At the r²SCAN level, CaIrCuGe2 (I-4m2, no. 119) shows an imaginary part of the dielectric constant due to interband transitions at 3 eV of 9.1 and an imaginary part of the dielectric constant due to interband transitions at 5 eV of 6.8. At the r²SCAN level, CaLaAu3 (Cmcm, no. 63) shows an imaginary part of the dielectric constant due to interband transitions at 0.5 eV of 81, an imaginary part of the dielectric constant due to interband transitions at 0.75 eV of 50, an imaginary part of the dielectric constant due to interband transitions at 1 eV of 35, an imaginary part of the dielectric constant due to interband transitions at 1.25 eV of 26, an imaginary part of the dielectric constant due to interband transitions at 1.5 eV of 13 and an imaginary part of the dielectric constant due to interband transitions at 2 eV of 9.3. At the r²SCAN level, La6Ge2Si (Immm) shows an imaginary part of the dielectric constant due to interband transitions at 3 eV of 13 and an imaginary part of the dielectric constant due to interband transitions at 5 eV of 7.3. According to r²SCAN, CoIrPt (I4mm, no. 107) has an imaginary part of the dielectric constant due to interband transitions at 0.5 eV of 166, an imaginary part of the dielectric constant due to interband transitions at 0.75 eV of 101, an imaginary part of the dielectric constant due to interband transitions at 1 eV of 73, an imaginary part of the dielectric constant due to interband transitions at 1.25 eV of 56, an imaginary part of the dielectric constant due to interband transitions at 1.5 eV of 44 and an imaginary part of the dielectric constant due to interband transitions at 2 eV of 30. At the r²SCAN level, Ni7InP2 (I4/mmm) shows an imaginary part of the dielectric constant due to interband transitions at 0.5 eV of 58, an imaginary part of the dielectric constant due to interband transitions at 0.75 eV of 47, an imaginary part of the dielectric constant due to interband transitions at 1 eV of 47, an imaginary part of the dielectric constant due to interband transitions at 1.25 eV of 38, an imaginary part of the dielectric constant due to interband transitions at 1.5 eV of 25 and an imaginary part of the dielectric constant due to interband transitions at 2 eV of 17. According to r²SCAN, MgIr3B4 (Cmcm, no. 63) has an imaginary part of the dielectric constant due to interband transitions at 3 eV of 15 and an imaginary part of the dielectric constant due to interband transitions at 5 eV of 11. At the r2SCAN+rVV10 level, TlCuZrTeS2 (Cmcm) shows an imaginary part of the dielectric constant due to interband transitions at 0.5 eV of 0.95, an imaginary part of the dielectric constant due to interband transitions at 0.75 eV of 0.66, an imaginary part of the dielectric constant due to interband transitions at 1 eV of 1.6, an imaginary part of the dielectric constant due to interband transitions at 1.25 eV of 2.0, an imaginary part of the dielectric constant due to interband transitions at 1.5 eV of 2.9 and an imaginary part of the dielectric constant due to interband transitions at 2 eV of 8.6. According to r²SCAN, HoRuB4 (Pbam, no. 55) has an imaginary part of the dielectric constant due to interband transitions at 0.5 eV of 34, an imaginary part of the dielectric constant due to interband transitions at 0.75 eV of 22, an imaginary part of the dielectric constant due to interband transitions at 1 eV of 19, an imaginary part of the dielectric constant due to interband transitions at 1.25 eV of 17, an imaginary part of the dielectric constant due to interband transitions at 1.5 eV of 14 and an imaginary part of the dielectric constant due to interband transitions at 2 eV of 14. At the r²SCAN level, L21 Ni2HfAl shows an imaginary part of the dielectric constant due to interband transitions at 3 eV of 14 and an imaginary part of the dielectric constant due to interband transitions at 5 eV of 15. According to r²SCAN, ScCu2Si (Cmcm, no. 63) has an imaginary part of the dielectric constant due to interband transitions at 3 eV of 10 and an imaginary part of the dielectric constant due to interband transitions at 5 eV of 8.7. According to r²SCAN, Hf3Pt3Zn2 (P6_3/mcm, no. 193) has an imaginary part of the dielectric constant due to interband transitions at 3 eV of 11 and an imaginary part of the dielectric constant due to interband transitions at 5 eV of 10. At the r²SCAN level, LaMgZn17 (R3m, no. 160) shows an imaginary part of the dielectric constant due to interband transitions at 0.5 eV of 169, an imaginary part of the dielectric constant due to interband transitions at 0.75 eV of 104, an imaginary part of the dielectric constant due to interband transitions at 1 eV of 62, an imaginary part of the dielectric constant due to interband transitions at 1.25 eV of 51, an imaginary part of the dielectric constant due to interband transitions at 1.5 eV of 48 and an imaginary part of the dielectric constant due to interband transitions at 2 eV of 38. At the r²SCAN level, ScHf2Sn (Cmcm, no. 63) shows an imaginary part of the dielectric constant due to interband transitions at 3 eV of 12 and an imaginary part of the dielectric constant due to interband transitions at 5 eV of 8.5. At the r²SCAN level, Ti2RhPtCu2Al2 (P-4m2, no. 115) shows an imaginary part of the dielectric constant due to interband transitions at 0.5 eV of 6.3, an imaginary part of the dielectric constant due to interband transitions at 0.75 eV of 2.2, an imaginary part of the dielectric constant due to interband transitions at 1 eV of 16, an imaginary part of the dielectric constant due to interband transitions at 1.25 eV of 44, an imaginary part of the dielectric constant due to interband transitions at 1.5 eV of 31 and an imaginary part of the dielectric constant due to interband transitions at 2 eV of 20. At the r²SCAN level, Sc5RuIn2 (Pbam, no. 55) shows an imaginary part of the dielectric constant due to interband transitions at 0.5 eV of 57, an imaginary part of the dielectric constant due to interband transitions at 0.75 eV of 46, an imaginary part of the dielectric constant due to interband transitions at 1 eV of 36, an imaginary part of the dielectric constant due to interband transitions at 1.25 eV of 31, an imaginary part of the dielectric constant due to interband transitions at 1.5 eV of 27 and an imaginary part of the dielectric constant due to interband transitions at 2 eV of 16. According to r²SCAN, Ca2Pd6BiSb (C2/m, no. 12) has an imaginary part of the dielectric constant due to interband transitions at 0.5 eV of 39, an imaginary part of the dielectric constant due to interband transitions at 0.75 eV of 30, an imaginary part of the dielectric constant due to interband transitions at 1 eV of 32, an imaginary part of the dielectric constant due to interband transitions at 1.25 eV of 31, an imaginary part of the dielectric constant due to interband transitions at 1.5 eV of 29 and an imaginary part of the dielectric constant due to interband transitions at 2 eV of 17. According to r²SCAN, V5Al2C3 (R-3m) has an imaginary part of the dielectric constant due to interband transitions at 0.5 eV of 52, an imaginary part of the dielectric constant due to interband transitions at 0.75 eV of 30, an imaginary part of the dielectric constant due to interband transitions at 1 eV of 24, an imaginary part of the dielectric constant due to interband transitions at 1.25 eV of 20, an imaginary part of the dielectric constant due to interband transitions at 1.5 eV of 22 and an imaginary part of the dielectric constant due to interband transitions at 2 eV of 17. At the r²SCAN level, Ca3Pd4Ga4 (I-43m, no. 217) shows an imaginary part of the dielectric constant due to interband transitions at 0.5 eV of 71, an imaginary part of the dielectric constant due to interband transitions at 0.75 eV of 70, an imaginary part of the dielectric constant due to interband transitions at 1 eV of 47, an imaginary part of the dielectric constant due to interband transitions at 1.25 eV of 34, an imaginary part of the dielectric constant due to interband transitions at 1.5 eV of 24 and an imaginary part of the dielectric constant due to interband transitions at 2 eV of 7.3. According to r²SCAN, SrCu4Bi (F-43m, no. 216) has an imaginary part of the dielectric constant due to interband transitions at 0.5 eV of 0.00, an imaginary part of the dielectric constant due to interband transitions at 0.75 eV of 5.1, an imaginary part of the dielectric constant due to interband transitions at 1 eV of 35, an imaginary part of the dielectric constant due to interband transitions at 1.25 eV of 50, an imaginary part of the dielectric constant due to interband transitions at 1.5 eV of 41 and an imaginary part of the dielectric constant due to interband transitions at 2 eV of 17. At the r²SCAN level, Ni4Ga3Al (P4/mmm, no. 123) shows an imaginary part of the dielectric constant due to interband transitions at 0.5 eV of 7.3, an imaginary part of the dielectric constant due to interband transitions at 0.75 eV of 2.2, an imaginary part of the dielectric constant due to interband transitions at 1 eV of 1.8, an imaginary part of the dielectric constant due to interband transitions at 1.25 eV of 3.6, an imaginary part of the dielectric constant due to interband transitions at 1.5 eV of 4.4 and an imaginary part of the dielectric constant due to interband transitions at 2 eV of 8.3. At the r²SCAN level, YZr2Zn (P4mm, no. 99) shows an imaginary part of the dielectric constant due to interband transitions at 3 eV of 14 and an imaginary part of the dielectric constant due to interband transitions at 5 eV of 6.6. According to r²SCAN, CrZn8 (I4/mmm, no. 139) has an imaginary part of the dielectric constant due to interband transitions at 0.5 eV of 55, an imaginary part of the dielectric constant due to interband transitions at 0.75 eV of 53, an imaginary part of the dielectric constant due to interband transitions at 1 eV of 60, an imaginary part of the dielectric constant due to interband transitions at 1.25 eV of 53, an imaginary part of the dielectric constant due to interband transitions at 1.5 eV of 42 and an imaginary part of the dielectric constant due to interband transitions at 2 eV of 25. According to r²SCAN, Pt2Ag5 (C2/m, no. 12) has an imaginary part of the dielectric constant due to interband transitions at 0.5 eV of 82, an imaginary part of the dielectric constant due to interband transitions at 0.75 eV of 44, an imaginary part of the dielectric constant due to interband transitions at 1 eV of 29, an imaginary part of the dielectric constant due to interband transitions at 1.25 eV of 22, an imaginary part of the dielectric constant due to interband transitions at 1.5 eV of 22 and an imaginary part of the dielectric constant due to interband transitions at 2 eV of 14. At the r²SCAN level, TiMo7 (R-3m, no. 166) shows an imaginary part of the dielectric constant due to interband transitions at 3 eV of 23 and an imaginary part of the dielectric constant due to interband transitions at 5 eV of 18.